Computed values

AlFeLa<sub>2</sub>O<sub>6</sub> (space group R-3) was studied in r2SCAN+U, where its magnetization M equals 0.00 μ_B/atom. BaAuSn2 (space group Cmcm) was studied in r2SCAN meta-GGA, where its reflectance at 450 nm equals 54 %, its reflectance at 550 nm equals 50 %, its reflectance at 633 nm equals 48 % and its reflectance at 650 nm equals 47 %. Within r2SCAN meta-GGA, GaCaLiF<sub>6</sub> (space group P-31c) is found to have an elastic shear modulus of 35.1 GPa, a Young modulus of 90.4 GPa, a negative ratio of transverse to axial strain of 0.29, a mass density of 3.53 g/cm^3, a modulus of hydrostatic compression of 71.1 GPa and a universal elastic anisotropy (A<sub>U</sub>) of 1.1. Within r2SCAN meta-GGA, Ga<sub>5</sub>Rh<sub>3</sub> (space group P-1) is found to have a Drude plasma energy ħΩ_p of 1.84 eV, a √⟨v_F²⟩ of 2.84 ×10⁵ m/s, an interconnect figure of merit ρλ of 47.5 ×10⁻¹⁶ Ω m², an ω<sub>p</sub>,min of 1.62 eV, a largest principal plasma frequency of 2.04 eV and a product of resistivity and electron mean free path along the most favourable axis of 40.4 ×10⁻¹⁶ Ω m². AgH<sub>2</sub>F<sub>4</sub> (space group Fddd) was studied in r2SCAN+rVV10, where its electron effective mass along the a axis equals 4.7 m0 and its m<sub>e</sub>* along c equals 22 m0. Within r2SCAN+SOC, Zr2TaFe8Al (space group R3m) is found to have a MAE density of 1.90 MJ/m³, a magnetocrystalline anisotropy energy of 0.25 meV per magnetic atom, an anisotropy field of 4.5 T, a magnetic hardness parameter κ of 1.45, a theoretical maximum energy product of 225 kJ/m³ and a spin magnetisation of 1.06 T. Within HSE06 hybrid DFT, AlN<sub>3</sub>H<sub>9</sub>Cl<sub>3</sub> (space group P-1) is found to have a calculated energy gap of 6.46 eV. Within r2SCAN+rVV10, Bi<sub>2</sub>Y<sub>6</sub>AsTe<sub>3</sub> (space group C2/m) is found to have an As 4s-band center vs. E<sub>F</sub> (occupied states) of -11.49 eV, a 4p orbital population per As atom (occupied states) of 3.9, an As 4p-band center vs. E<sub>F</sub> (occupied states) of -3.46 eV, a 5s orbital population per Te atom (occupied states) of 1.6, a Te 5s-band center vs. E<sub>F</sub> (occupied states) of -12.63 eV and a 5p orbital population per Te atom (occupied states) of 4.6. PtNi<sub>2</sub>Rb<sub>2</sub>Se<sub>4</sub> (space group Fmmm) was studied in r2SCAN+rVV10, where its 4p orbital population per Rb atom (occupied states) equals 6.0, its rubidium 4p band centre (filled states only, valence band top at zero) equals -11.67 eV, its 3d orbital population per Ni atom (occupied states) equals 8.8, its nickel 3d band centre (filled states only, valence band top at zero) equals -1.42 eV, its 5d orbital population per Pt atom (occupied states) equals 8.8 and its platinum 5d band centre (filled states only, valence band top at zero) equals -2.91 eV. C<sub>8</sub>H<sub>10</sub>N<sub>6</sub>O<sub>2</sub> (space group P2<sub>1</sub>/c) was studied in r2SCAN+rVV10, where its valence-band hole effective mass at an angle of 9° to a equals 1.9 m0 and its hole eff. mass (9° from ab-plane normal) equals 7.8 m0. Within r2SCAN meta-GGA, ordered Hf<sub>0.75</sub>Ti<sub>0.25</sub>N (space group R-3m) is found to have a Fermi-level DOS projected onto Hf 5d orbitals (per eV per Hf atom) of 0.39, a Fermi-level DOS projected onto Ti 3d orbitals (per eV per Ti atom) of 0.90 and a Fermi-level DOS projected onto N 2p orbitals (per eV per N atom) of 0.097. Within r2SCAN+rVV10, P<sub>3</sub>N<sub>3</sub>Br<sub>3</sub>F<sub>3</sub> (space group Cmc2<sub>1</sub>) is found to have a 3p orbital population per P atom (occupied states) of 1.4, a phosphorus 3p band centre (filled states only, valence band top at zero) of -5.90 eV, a 2p orbital population per N atom (occupied states) of 4.3, a nitrogen 2p band centre (filled states only, valence band top at zero) of -2.85 eV, a 4p orbital population per Br atom (occupied states) of 5.1 and a bromine 4p band centre (filled states only, valence band top at zero) of -1.60 eV.